According to r2SCAN meta-GGA, an In atom (bonded to 5 O; 3.83 Å from the defect) at an O vacancy holding two H (charge 0; as two H on metals; the missing O was bonded to 1 Ga and 2 Zn; nearest metals Zn at 1.7 Å, Ga at 2.2 Å, Zn at 2.6 Å, Zn at 3.3 Å and Ga at 3.7 Å) in low-density amorphous structure of InGaZnO4 at 5.53 grams per cubic centimetre (remark: such values missed their lab check, which had only other elements; a learned potential made the glass; includes a lasting rearrangement of the glass) has a ¹¹⁵In quadrupolar coupling constant C_Q of 179 MHz and an electric-field-gradient (EFG) asymmetry η of 0.79.

At the PBE0-D3(BJ) on r²SCAN+rVV10 geometries level, the reaction Si-O + H2 → Si-H + H-O of one molecule with one Si-O bond in organosilicate glass (SiCOH) with 25% of its bridges as Si-CH2-Si (Si32C16O48H32 model) (a single typical 1.62 Å bond between the attacked Si (bound to 3 O, 1 C) and the leaving O (bound to 2 Si, bond angle 138°)) (remark: the same calculation in r2SCAN+rVV10 missed its lab check on reaction energies; the glass is a bond-switching model) shows a reaction energy relative to the gas-phase molecule and the pristine glass (negative = exothermic) of 1.89 eV.